First-principles data

HISS predicts that O_i in amorphous InGaZnO₄ generated with a cooling rate of 3 K/ps (at a site where it rests at charge 0 as a peroxide ion, with O bonded to Ga at 1.92 Å, In at 2.22 Å, and O bonded to Ga at 1.94 Å, In at 2.14 Å) (remark: a learned potential made the glass; not checked against measurements, and a related check on crystals missed; a single hole may be bound too weakly; one site in one model) has a correlation energy U of -0.73 eV.
HISS gives an unsaturated bond on a C atom bonded to three Si atoms, close to the interface of SiO₂ on the polar faces of 4H-SiC, model 2 (0.9 Å into the 4H-SiC from interface 2, the C face, (000-1), of 4H-SiC against SiO2) (remark: one site in one model; the same calculation in HSE06 failed its lab check) an effective correlation energy U (negative for negative-U behavior), charge state 0 of 2.42 eV.